Computed values

| Crystal | Space group | System | Method | Remark | E − E(C2/m ordering) [meV/atom] |
|---|---|---|---|---|---|
| ordered Au4AgIn0.5Ga0.5 | C2/m, no. 12 | Immm ordered phase | hybrid DFT (HSE06) | doubtful: it includes the strain energy of another functional's geometry | 0.128 |